Simulation summary

## TaRhCo [P63/mmc], +3% biaxial strain in the (0001) plane
MACE-MPA-0 (machine-learned potential) results
strain energy: 40.67 meV/atom
average in-plane stress (σ_xx + σ_yy)/2 (tensile > 0): 14.49 GPa

## C15 TaV2 [Fd-3m]
optB88-vdW results
E_f: -0.09 eV/atom

## triclinic LuIn₃O₄F₄ [P1]
DFT-LDA results
remark: doubtful: it includes the strain energy of another functional's geometry
mixing energy relative to InOF and LuOF in the P21/c structure: 13.51 meV/atom

## hexagonal intermetallic MgAgBi [P6₃mc]
DFT (PBEsol) results
E_f: -0.10 eV/atom

## monoclinic intermetallic Ta₃Mo₅ [C2]
r2SCAN-L results
electronic DOS in a window of about ±0.2 eV centered on the Fermi energy: 0.525 states/eV per atom

## monoclinic francium silver gold sulfide Fr₂Ag₅AuS₄ [C2/m]
BEEF-vdW results
cell volume per atom: 35.0 A^3/atom

## tetragonal indium gallium aluminum nitride InGaAl₂N₄ [P4̄2m], under biaxial strain of +0.8% in the (110) plane
r2SCAN meta-GGA results
strain energy: 1.720 meV/atom
average in-plane stress (σ_xx + σ_yy)/2 (tensile > 0): 3.092 GPa

## Ga2Al2N3Sb [Cm]
r2SCAN meta-GGA results
E_f: -0.40 eV/atom

## tetragonal GeBr₄ [I4̄2m]
rev-vdW-DF2 results
remark: without LO-TO splitting
highest phonon wavenumber at q = 0 (without LO–TO splitting): 300 cm^-1

## tetragonal intermetallic SrAl₄ [I4/mmm]
r2SCAN+rVV10 results
remark: doubtful
electronic DOS in a window of about ±0.2 eV centered on the Fermi energy: 0.381 states/eV per atom

## Ti3VCN3 [R3m]
WC results
electronic DOS in a window of about ±0.2 eV centered on the Fermi energy: 0.413 states/eV per atom

## tetragonal cadmium tin selenide Cd₃SnSe₄ [I4̄2m], uniaxial strain ∥ [100]: +2%
r2SCAN meta-GGA results
softest optical mode frequency at q = 0 (negative if unstable): 32.91 cm^-1

## cubic barium zirconium lead oxide Ba₂ZrPbO₆ [Fm3̄m], uniaxial strain ∥ [111]: +0.5%
r2SCAN meta-GGA results
theoretical bandgap energy: 2.76 eV

## tetragonal ordered Ge₀.₂₅Si₀.₇₅C [P4̄m2], uniaxial strain ∥ [001]: -1.5%
DFT (PBEsol) results
remark: without LO-TO splitting
highest phonon wavenumber at q = 0 (without LO–TO splitting): 891 cm^-1

## CsRbCa2Bi2 [P4mm]
BLYP results
directionally averaged hole effective mass (harmonic mean): 2.800 m0
arithmetic mean of the Voigt and Reuss shear moduli: 7.66 GPa
Young's modulus E in the Hill approximation: 19.38 GPa
single-crystal elastic constant C11: 30.63 GPa
single-crystal elastic constant C12: 3.58 GPa

## rhombohedral ordered Bi₂Se₀.₅Te₂.₅ [R3̄m]
DFT-LDA results
E_f: -0.23 eV/atom